Computed values

Compound  Space group  Method  Result
BaLuB2O6  R-3  r²SCAN  C33 76.25 GPa; C44 23.66 GPa; Poisson's ratio (Hill) 0.332; longitudinal sound velocity vl (polycrystalline) 4.806 km s⁻¹; transverse sound velocity vt of the polycrystalline aggregate 2.410 km s⁻¹; Debye temperature derived from elastic moduli 335.1 K
TlInRuH6  P312  HSE  C33 51.57 GPa; C44 12.48 GPa; Poisson's ratio (Hill) 0.315; longitudinal sound velocity vl (polycrystalline) 3.343 km s⁻¹; transverse sound velocity vt of the polycrystalline aggregate 1.736 km s⁻¹; Debye temperature derived from elastic moduli 247.4 K
Hf3NbCN3  P4/mmm  GGA-PBEsol  C33 616.8 GPa; C44 133.6 GPa; Poisson's ratio (Hill) 0.240; longitudinal sound velocity vl (polycrystalline) 6.488 km s⁻¹; transverse sound velocity vt of the polycrystalline aggregate 3.794 km s⁻¹; Debye temperature derived from elastic moduli 557.4 K
ZrTi2PtO  I4/mcm  GGA-PBEsol  C33 299.4 GPa; C44 47.54 GPa; Poisson's ratio (Hill) 0.350; longitudinal sound velocity vl (polycrystalline) 5.565 km s⁻¹; transverse sound velocity vt of the polycrystalline aggregate 2.676 km s⁻¹; Debye temperature derived from elastic moduli 368.8 K
La2Sc2Si2N  I4/mmm  HSE  C33 160.3 GPa; C44 44.91 GPa; Poisson's ratio (Hill) 0.227; longitudinal sound velocity vl (polycrystalline) 5.885 km s⁻¹; transverse sound velocity vt of the polycrystalline aggregate 3.499 km s⁻¹; Debye temperature derived from elastic moduli 413.1 K
MgZn6Se6Te  R3m  GGA-PBEsol  C33 110.7 GPa; C44 19.01 GPa; Poisson's ratio (Hill) 0.319; longitudinal sound velocity vl (polycrystalline) 4.228 km s⁻¹; transverse sound velocity vt of the polycrystalline aggregate 2.182 km s⁻¹; Debye temperature derived from elastic moduli 253.4 K
SrCaZn  P4/nmm  GGA-PBEsol  C33 39.50 GPa; C44 9.36 GPa; Poisson's ratio (Hill) 0.333; longitudinal sound velocity vl (polycrystalline) 3.277 km s⁻¹; transverse sound velocity vt of the polycrystalline aggregate 1.638 km s⁻¹; Debye temperature derived from elastic moduli 170.2 K
ReRu2  P6_3/mmc  GGA-PBEsol  C33 713.2 GPa; C44 208.9 GPa; direction-averaged Drude plasma frequency 7.194 eV; Drude plasma frequency for light polarized in the basal plane 7.343 eV; c-axis unscreened plasma energy 6.885 eV; orientation-averaged ρλ product 6.131 10⁻¹⁶ Ω m²
TaNbSiC3  P3m1  GGA-PBEsol  C33 382.3 GPa; C44 28.87 GPa; Poisson's ratio (Hill) 0.357; longitudinal sound velocity vl (polycrystalline) 6.356 km s⁻¹; transverse sound velocity vt of the polycrystalline aggregate 2.999 km s⁻¹; Debye temperature derived from elastic moduli 430.8 K
CaTiGa  P4/nmm  HSE  C33 70.65 GPa; C44 25.64 GPa; Poisson's ratio (Hill) 0.255; longitudinal sound velocity vl (polycrystalline) 5.003 km s⁻¹; transverse sound velocity vt of the polycrystalline aggregate 2.870 km s⁻¹; Debye temperature derived from elastic moduli 332.0 K
TiPdAl5  P4/mmm  GGA-PBEsol  C33 186.0 GPa; C44 62.38 GPa; Poisson's ratio (Hill) 0.289; longitudinal sound velocity vl (polycrystalline) 6.696 km s⁻¹; transverse sound velocity vt of the polycrystalline aggregate 3.645 km s⁻¹; Debye temperature derived from elastic moduli 478.8 K
CsMgSbBr6  P312  GGA-PBEsol  C33 14.45 GPa; C44 5.19 GPa; Poisson's ratio (Hill) 0.341; longitudinal sound velocity vl (polycrystalline) 2.334 km s⁻¹; transverse sound velocity vt of the polycrystalline aggregate 1.147 km s⁻¹; Debye temperature derived from elastic moduli 113.3 K
HfNiGe2  P4/nmm  HSE  C33 203.0 GPa; C44 93.52 GPa; Poisson's ratio (Hill) 0.267; longitudinal sound velocity vl (polycrystalline) 4.801 km s⁻¹; transverse sound velocity vt of the polycrystalline aggregate 2.706 km s⁻¹; Debye temperature derived from elastic moduli 356.9 K
LaAu2ZnSi  I-4m2  GGA-PBEsol  C33 136.7 GPa; C44 40.45 GPa; direction-averaged Drude plasma frequency 4.704 eV; Drude plasma frequency for light polarized in the basal plane 5.055 eV; c-axis unscreened plasma energy 3.909 eV; orientation-averaged ρλ product 15.10 10⁻¹⁶ Ω m²
Ba2AlTaO6  P4/mmm  r²SCAN  C33 241.6 GPa; C44 133.1 GPa; Poisson's ratio (Hill) 0.225; longitudinal sound velocity vl (polycrystalline) 6.661 km s⁻¹; transverse sound velocity vt of the polycrystalline aggregate 3.968 km s⁻¹; Debye temperature derived from elastic moduli 558.1 K
BaCd2AgGe  I4mm  GGA-PBEsol  C33 89.76 GPa; C44 31.19 GPa; direction-averaged Drude plasma frequency 4.605 eV; Drude plasma frequency for light polarized in the basal plane 4.250 eV; c-axis unscreened plasma energy 5.243 eV; orientation-averaged ρλ product 17.79 10⁻¹⁶ Ω m²
NaMg2AlS4  I-42m  GGA-PBEsol  C33 40.46 GPa; C44 26.53 GPa; Poisson's ratio (Hill) 0.360; longitudinal sound velocity vl (polycrystalline) 5.527 km s⁻¹; transverse sound velocity vt of the polycrystalline aggregate 2.582 km s⁻¹; Debye temperature derived from elastic moduli 306.7 K
Nb4SiC2P  P-6m2  GGA-PBEsol  C33 358.5 GPa; C44 207.4 GPa; Poisson's ratio (Hill) 0.264; longitudinal sound velocity vl (polycrystalline) 7.585 km s⁻¹; transverse sound velocity vt of the polycrystalline aggregate 4.294 km s⁻¹; Debye temperature derived from elastic moduli 597.1 K
Hf2TiSe3Te3  P3m1  rVV10  C33 42.21 GPa; C44 11.86 GPa; Poisson's ratio (Hill) 0.238
HfTaNb2N4  P4mm  GGA-PBEsol  C33 585.4 GPa; C44 95.48 GPa; Poisson's ratio (Hill) 0.293; longitudinal sound velocity vl (polycrystalline) 6.737 km s⁻¹; transverse sound velocity vt of the polycrystalline aggregate 3.647 km s⁻¹; Debye temperature derived from elastic moduli 549.5 K
CaInGeH  P3m1  GGA-PBEsol  C33 56.26 GPa; C44 29.97 GPa; Poisson's ratio (Hill) 0.226; longitudinal sound velocity vl (polycrystalline) 4.299 km s⁻¹; transverse sound velocity vt of the polycrystalline aggregate 2.557 km s⁻¹; Debye temperature derived from elastic moduli 312.7 K
ZrNb2CN2  I4mm  GGA-PBEsol  C33 516.8 GPa; C44 123.1 GPa; direction-averaged Drude plasma frequency 7.245 eV; Drude plasma frequency for light polarized in the basal plane 8.732 eV; c-axis unscreened plasma energy 2.230 eV; orientation-averaged ρλ product 8.018 10⁻¹⁶ Ω m²
Ta5Rh  P4/mmm  GGA-PBEsol  C33 310.9 GPa; C44 80.11 GPa; Poisson's ratio (Hill) 0.366; longitudinal sound velocity vl (polycrystalline) 4.362 km s⁻¹; transverse sound velocity vt of the polycrystalline aggregate 2.004 km s⁻¹; Debye temperature derived from elastic moduli 261.8 K
NaSrRhF6  P312  HISS  C33 72.36 GPa; C44 37.60 GPa; Poisson's ratio (Hill) 0.321; longitudinal sound velocity vl (polycrystalline) 4.782 km s⁻¹; transverse sound velocity vt of the polycrystalline aggregate 2.454 km s⁻¹; Debye temperature derived from elastic moduli 330.9 K